Simulation summary

Hf<sub>3</sub>Zr [Pm-3m] | MACE-MPA-0 (machine-learned potential) (remark: without LO-TO splitting) | highest Γ-point phonon frequency: 116 cm^-1
K<sub>2</sub>Ag<sub>2</sub>TiS<sub>4</sub> [C222] | HSE12s+SOC (remark: without LO-TO splitting) | highest Γ-point phonon frequency: 426 cm^-1
MnAu<sub>2</sub> [I4/mmm] | DFT (PBEsol) (remark: without LO-TO splitting) | highest Γ-point phonon frequency: 189 cm^-1
Pb<sub>2</sub>Ge<sub>2</sub>STe<sub>3</sub> [R3m] | r2SCAN meta-GGA (remark: without LO-TO splitting) | highest Γ-point phonon frequency: 204 cm^-1